Computed values

Crystal  Space group  Functional  Mean density of states in a window of roughly ±0.2 eV centred on E$_F$ [states/eV per atom]
TaMoS$_4$  Pm  DFT (LDA)  0.452